{"compound": "atomic I adsorbed on Ni-terminated δ-Ni2Si(100) (axes b < a < c) precovered with 5.7 I per nm²", "system": "1.05 nm² cell", "method": "optB88-vdW//rev-vdW-DF2", "remark": "the same calculation in rev-vdW-DF2 missed its lab check on clean surfaces", "adsorption energy E_ads (negative = bound) [eV]": -2.13, "adsorption energy penalty vs. the clean surface (positive = weaker binding) [eV]": 0.94}
{"compound": "atomically adsorbed iodine on CH3-covered NbSi2(10-12) (Si-terminated, initial CH3 coverage 7.8/nm²)", "system": "1.53 nm² cell", "method": "r²SCAN+rVV10//rev-vdW-DF2", "remark": "the same calculation in rev-vdW-DF2 missed its lab check on clean surfaces; the surface itself rearranges; may include a further rebuilding of the surface", "adsorption energy E_ads (negative = bound) [eV]": -2.67, "adsorption energy penalty vs. the clean surface (positive = weaker binding) [eV]": 0.22}
{"compound": "H2O/Rh(100)", "method": "optB88-vdW//rev-vdW-DF2", "remark": "the same calculation in rev-vdW-DF2 missed its lab check", "adsorption energy E_ads (negative = bound) [eV]": -0.53}
{"compound": "N2O(ads) on CO-precovered Ir(111) with a CO areal density of 7.8 × 10^14 cm⁻²", "system": "1.03 nm² cell", "method": "rev-vdW-DF2", "remark": "this method missed its lab check on clean surfaces; the layer rearranges into a higher form than its reference, and a lower one may exist", "adsorption energy E_ads (negative = bound) [eV]": -0.18, "adsorption energy penalty vs. the clean surface (positive = weaker binding) [eV]": 0.38}
{"compound": "Ta(NtBu)(NEt2)3 adsorbed on a free monolayer of h-BN", "system": "coverage 0.74 per nm², intact", "method": "ωB97M-V//r²SCAN+rVV10", "remark": "not checked against measurements", "adsorption energy (negative if bound) [eV]": -1.16}
{"compound": "BCl3 adsorbed on Ge(110), with one H on each top Ge atom", "system": "coverage 0.74 per nm², intact", "method": "HSE06-D3//r²SCAN+rVV10", "remark": "not checked against measurements", "adsorption energy (negative if bound) [eV]": -0.37}
{"compound": "H2 on CH3-terminated Si(111), all top-layer Si dangling bonds capped by CH3", "system": "coverage 0.87 per nm², intact", "method": "HSE06-D3//r²SCAN+rVV10", "remark": "not checked against measurements", "adsorption energy (negative if bound) [eV]": -0.05}
{"compound": "SiHCl3 adsorbed on amorphous Al2O3 with 7.2 F per nm²", "system": "coverage 0.90 per nm², intact", "method": "ωB97M-V//r²SCAN+rVV10", "remark": "not checked against measurements; one small patch, and a learned potential made the glass; the surface is metastable, as it has a lower form; at best metastable, as a reacted form is lower in r2SCAN+rVV10", "adsorption energy (negative if bound) [eV]": -0.74}
{"compound": "adsorption system of MoF6 on hydroxylated HfO2(001) (monoclinic phase), 7.6 bridging OH nm^-2", "system": "coverage 0.95 per nm², intact", "method": "ωB97M-V//r²SCAN+rVV10", "remark": "not checked against measurements; at best metastable, as a reacted form is lower in r2SCAN+rVV10", "adsorption energy (negative if bound) [eV]": -1.63}
{"compound": "SiH3Cl adsorbed on Si-terminated TaSi2(10-12) precovered with 7.9 CH3 per nm²", "system": "1.53 nm² cell", "method": "r²SCAN+rVV10//rev-vdW-DF2", "remark": "the same calculation in rev-vdW-DF2 missed its lab check on clean surfaces; the surface itself rearranges; an adsorbed state may be short-lived; it may split as it lands; the layer has a lower arrangement that the search missed", "adsorption energy E_ads (negative = bound) [eV]": -0.50, "adsorption energy penalty vs. the clean surface (positive = weaker binding) [eV]": 0.54}
{"compound": "Al(N(CH3)2)Cl2 adsorbed on Al/Ru-terminated RuAl(110)", "method": "rev-vdW-DF2", "remark": "this method missed its lab check", "adsorption energy E_ads (negative = bound) [eV]": -2.65, "ΔE_form, energy zero set by solid Al and CH4, NH3, HCl and H2 gases [eV]": -3.19}
{"compound": "SiH2Cl2/AlN(0001) with OH and H2O on the top-layer Al atoms in a 3:1 ratio", "system": "coverage 1.00 per nm², intact", "method": "RPBE-D3//r²SCAN+rVV10", "remark": "not checked against measurements; the slab has an unscreened polarization field; the surface is metastable, as it has a lower form; at best metastable, as a reacted form is lower in r2SCAN+rVV10; a bond of the surface opens", "adsorption energy (negative if bound) [eV]": -0.27}
{"compound": "Co(Me-amd)2 adsorbed on Si-terminated CoSi2(111) precovered with 16.1 Si per nm²", "system": "1.49 nm² cell, Me-amd: N,N'-dimethylacetamidinate", "method": "RPBE//rev-vdW-DF2", "remark": "the same calculation in rev-vdW-DF2 missed its lab check on clean surfaces", "adsorption energy E_ads (negative = bound) [eV]": -1.56, "adsorption energy penalty vs. the clean surface (positive = weaker binding) [eV]": 0.23}
{"compound": "Sc(Me-amd)Cp2 adsorbed on Al/Sc-terminated Al3Sc(111) precovered with 3.4 C2H5 per nm²", "system": "2.03 nm² cell, Me-amd: N,N'-dimethylacetamidinate", "method": "r²SCAN+rVV10//rev-vdW-DF2", "remark": "the same calculation in rev-vdW-DF2 missed its lab check on clean surfaces", "adsorption energy E_ads (negative = bound) [eV]": -0.84}
{"compound": "WOCl4 on tetragonal WSi2(112), Si-terminated, precovered with CH3 (4.8 nm⁻²)", "system": "1.24 nm² cell", "method": "RPBE//rev-vdW-DF2", "remark": "the same calculation in rev-vdW-DF2 missed its lab check on clean surfaces; includes a transfer of charge that depends on the cell, and is probably overstated", "adsorption energy E_ads (negative = bound) [eV]": -0.04}
{"compound": "Br/Al3Ta(110) (adatom, Al-terminated surface, preadsorbed C at 8.6 nm⁻²)", "system": "1.4 nm² cell", "method": "rev-vdW-DF2", "remark": "this method missed its lab check on clean surfaces; the surface itself rearranges; the layer rearranges into a lower form than its reference; the layer has a lower arrangement that the search missed; may include a further rebuilding of the surface", "adsorption energy E_ads (negative = bound) [eV]": -3.93}
{"compound": "C2H4 on clean Al(111)", "system": "coverage 0.91 per nm², intact", "method": "RPBE", "remark": "the same calculation in r2SCAN+rVV10 missed its lab check", "adsorption energy (negative if bound) [eV]": 0.02}
{"compound": "CH3CH2SH(ads) on the clean (100) face of TaC", "system": "coverage 0.78 per nm², intact", "method": "rev-vdW-DF2", "remark": "the same calculation in r2SCAN+rVV10 missed its lab check", "adsorption energy (negative if bound) [eV]": -1.02}
{"compound": "CO2 adsorbate on bixbyite Y2O3(111) bearing 3.1 bridging F per nm² from fluorination", "system": "coverage 0.52 per nm², intact", "method": "rev-vdW-DF2//r²SCAN+rVV10", "remark": "not checked against measurements", "adsorption energy (negative if bound) [eV]": -1.04}
{"compound": "C2H6 adsorbed on bare θ-TaN(0001), ending in Ta", "system": "coverage 1.12 per nm², intact", "method": "vdW-DF2", "remark": "the same calculation in r2SCAN+rVV10 missed its lab check; the surface is metastable, as it has a lower form", "adsorption energy (negative if bound) [eV]": -0.18}
{"compound": "acetic acid adsorbed on GaN(0001), with three Cl for every four top Ga atoms", "system": "coverage 0.95 per nm², intact", "method": "RPBE-D3//r²SCAN+rVV10", "remark": "not checked against measurements; the slab has an unscreened polarization field; a bond of the surface opens", "adsorption energy (negative if bound) [eV]": -0.38}
{"compound": "cyclic surface species [CH2CH2CH2CHCH] on the Al termination of Ni2Al3(10-11)", "method": "optB88-vdW//rev-vdW-DF2", "remark": "the same calculation in rev-vdW-DF2 missed its lab check", "adsorption energy E_ads (negative = bound) [eV]": -1.72, "formation energy ΔE_f with respect to gaseous CH4 and H2 [eV]": 3.09}
{"compound": "N2(ads) on PF3-precovered Ru(0001) with a PF3 areal density of 2.9 × 10^14 cm⁻²", "system": "1.02 nm² cell", "method": "RPBE//rev-vdW-DF2", "remark": "the same calculation in rev-vdW-DF2 missed its lab check on clean surfaces", "adsorption energy E_ads (negative = bound) [eV]": -0.29, "adsorption energy penalty vs. the clean surface (positive = weaker binding) [eV]": 0.02}
{"compound": "atomic Cl on the (110) facet of RuSi in the CsCl structure, Ru/Si-terminated, precovered with 12.3 F per square nanometre", "system": "0.97 nm² cell", "method": "r²SCAN+rVV10//rev-vdW-DF2", "remark": "the same calculation in rev-vdW-DF2 missed its lab check on clean surfaces; the surface itself rearranges; the layer rearranges into a lower form than its reference; the layer has a lower arrangement that the search missed; may include a further rebuilding of the surface", "adsorption energy E_ads (negative = bound) [eV]": -2.91}
{"compound": "SiH3(NiPr2) adsorbate on bixbyite In2O3(111) bearing 3.4 bridging F per nm² from fluorination", "system": "coverage 0.56 per nm², intact", "method": "RPBE-D3//r²SCAN+rVV10", "remark": "not checked against measurements; at best metastable, as a reacted form is lower in r2SCAN+rVV10; a bond of the surface opens", "adsorption energy (negative if bound) [eV]": -0.67}
{"compound": "octafluorocyclobutane adsorbed on fluorinated rutile TiO2(110), with 5.2 terminal F and 5.2 bridging F per nm²", "system": "coverage 0.87 per nm², intact", "method": "r²SCAN+rVV10", "remark": "not checked against measurements; depends on the slab's thickness; the surface is metastable, as it has a lower form", "adsorption energy (negative if bound) [eV]": -0.45}
{"compound": "Al(N(CH3)2)2Br on Al-terminated D0_23 ZrAl3(110)", "method": "rev-vdW-DF2", "remark": "this method missed its lab check", "adsorption energy E_ads (negative = bound) [eV]": -3.04, "ΔE_form, energy zero set by solid Al and HBr, CH4, NH3 and H2 gases [eV]": -0.85}
{"compound": "HfCp(NMe2)3 on the bare (110) face of Mo", "system": "coverage 0.89 per nm², intact", "method": "rev-vdW-DF2", "remark": "the same calculation in r2SCAN+rVV10 missed its lab check; partly dissociated, with a bond stretched by over 18%", "adsorption energy (negative if bound) [eV]": -3.62}
{"compound": "Ti(NMe2)4 adsorbed on bare In0.5Ga0.5As(110)", "system": "coverage 0.51 per nm², intact", "method": "HSE06-D3//r²SCAN+rVV10", "remark": "the same calculation in r2SCAN+rVV10 missed its lab check; the alloy is an ordered stand-in", "adsorption energy (negative if bound) [eV]": -1.71}
{"compound": "adsorbed Al(CH3)ClI on θ-CuAl2(101) with mixed Al/Cu termination", "method": "RPBE//rev-vdW-DF2", "remark": "the same calculation in rev-vdW-DF2 missed its lab check", "adsorption energy E_ads (negative = bound) [eV]": -0.70, "ΔE_form, energy zero set by solid Al and CH4, HCl, HI and H2 gases [eV]": -2.02}
{"compound": "ZnEt2 adsorbed on bare rutile GeO2(110)", "system": "coverage 0.93 per nm², intact", "method": "ωB97M-V//r²SCAN+rVV10", "remark": "not checked against measurements; depends on the slab's thickness; at best metastable, as a reacted form is lower in r2SCAN+rVV10", "adsorption energy (negative if bound) [eV]": -1.09}
{"compound": "O3 on the fluorinated (001) surface of monoclinic ZrO2 carrying 7.5 bridging F atoms per nm²", "system": "coverage 0.93 per nm², intact", "method": "r²SCAN+rVV10", "remark": "not checked against measurements", "adsorption energy (negative if bound) [eV]": -0.74}